First-principles data

Formula & Space group & System & Theory & Remark & Average nearest-neighbor distance ⟨d_NN⟩ [Å] & Minimum distance from Fe to its nearest neighbors [Å] & Longest center-to-vertex distance in the Fe coordination polyhedron [Å] \\
\hline
cubic TiFe₄Zn & F4̄3m & biaxially strained by +1.6% in the (110) plane, cell otherwise fixed & PBEsol & doubtful & 2.465 & 2.314 & 2.384 \\